When TiTaFeCo (F-43m) is calculated with r2SCAN+rVV10, the magnetization M is 0.46 μB per atom. When the (10-10) surface of Pb2SeSn2Te3 (R-3m, rhombohedral) (3.8 Å thick film) is calculated with HSE06, the ionisation energy is 4.45 eV.